the aqueous equilibrium [MoO2(C2H4NO2)(OH)(H2O)] + C2H5NO2 ⇌ [MoO2(C2H4NO2)(C2H5NO2)(OH)] + H2O, ligand, in any protonation state: glycinate by r²SCAN-D4/SMD//B3LYP-D4 with no outer waters (remark: not checked against measurements, and ωB97M-V/SMD's mean absolute error on binding constants is 8.1 log units) → log Keq at 25 °C 4.6
Ag on Pd's site beside a vacancy of Se in free-standing monolayer PdSe2 (pentagonal) by HSE06 (remark: a charge is only barely stable) → favoured charge state q for EF in the middle of the gap 0.00 e, highest thermodynamically stable charge state 1 e, most negative stable charge state -1 e
reaction OCH2CF3(g) + e⁻ → CF3CHO(g) + H⁻(g), parent molecule: 2,2,2-trifluoroethoxyl radical by CCSD(T)//ωB97X-D3(BJ) (remark: not checked against measurements) → thermochemical reaction threshold ΔE(0 K) 0.24 eV
gaseous ZnI2, 10 Pa in 100 Pa of N2 by unimolecular rate theory on CCSD(T)//PBE0-D3(BJ) (remark: the same calculation in ωB97M-V missed its lab check on main-group rates) → common logarithm of the upper bound to the total one-step unimolecular thermal decomposition rate in s⁻¹ at 100 °C -32.2, common logarithm of the upper bound to the total one-step unimolecular thermal decomposition rate in s⁻¹ at 200 °C -23.2, common logarithm of the upper bound to the total one-step unimolecular thermal decomposition rate in s⁻¹ at 300 °C -17.4, common logarithm of the upper bound to the total one-step unimolecular thermal decomposition rate in s⁻¹ at 400 °C -13.3
aqueous cleavage of the Si-O bond of Si(OH)-O at a bridgehead of the cage Si(OSiH2O)3SiH (a cluster model of SiO2) by HF, with 3 extra explicit water molecules and 1 M etchant, via an associative route by B3LYP-D4/C-PCM (remark: this method missed its lab check) → Gibbs free energy increase at 25 °C between the two points that define the ωB97M-V barrier 62.2 kJ mol⁻¹
homolytic cleavage of the Li–I bond in gaseous LiI by r²SCAN-D4//ωB97X-D3(BJ) (remark: not checked against measurements) → dissociation energy at 0 K 3.47 eV
single Fe adatom on monolayer MoS2, non-reacted adsorption configuration by GGA-PBEsol (remark: the same calculation in r2SCAN+rVV10 missed its lab check) → adatom binding energy Eb, free-atom reference (positive = bound) 2.87 eV
gas-phase reaction WF6 + SiH3NHSiH3 → W(N(SiH3)2)F5 + HF, second reactant: a molecular model of an imide bridge; surface modeled: silicon nitride by ωB97X-D3(BJ) → reaction entropy change ΔS at 298 K and a pressure of 1 bar -21.1 J/(mol K), ΣZPE(products) − ΣZPE(reactants) -5.6 kJ mol⁻¹
O interstitial near the amorphous HfO2/amorphous InGaZnO4 interface, 1.4 Å from interface 1 in a-InGaZnO4, bonded to 1 O for q = +2 and to 1 Ga + 3 Zn for q = -2, EF at the VBM of a-InGaZnO4, relative to O2 molecules by HSE06 (remark: one site in one model; includes a wider rearrangement of the stack; the defect moves or rebonds away from this site; not converged with the cell's size; not checked against measurements) → ΔEf, charge state +2 -2.15 eV
amorphous Si2N2O with 1.7 NH2, 3.4 OH and 3.4 NH per nm², reaction O-H* + Ru(tmm)(CO)3 → O-Ru(CO)3(tmm·H)* (Ru(tmm)(CO)3 = tricarbonyl(trimethylenemethane)ruthenium) at a full inhibitor layer of (dimethylamino)trimethylsilane (bound by SiMe3(NMe2) + H* → SiC3H9* + C2H7N; 2.5 per nm²), less one molecule per cell,, 1.18 nm² cell, gas at 10 Pa by transition-state theory on rev-vdW-DF2//r²SCAN+rVV10 (remark: not checked against measurements; its edge-sharing tetrahedra may be unusually reactive; one patch of a glass that a learned potential made; the slab has a lower form; with estimated vibrations) → common logarithm of the forward reaction rate coefficient (per second, from the adsorbed state) at 250 °C -8.5
Ir (fcc) sigma-3 (111)[1-10] symmetric tilt grain boundary containing Si, one impurity atom per 0.77 nm² by RPBE (remark: only its sign in r2SCAN was checked against measurements) → Δ(2γ_int) per solute atom in the Rice-Wang model, solute in the as-cleaved position (negative = embrittling) -0.55 eV
initially clean Mo(100) after adsorption of 15.2 S atoms per nm², 0.79 nm² surface cell by r²SCAN+rVV10 (remark: a rebuilt layer, which a real surface needn't reach; r2SCAN+rVV10's magnetism here may be an artefact) → number of severed backbonds in the slab cell 10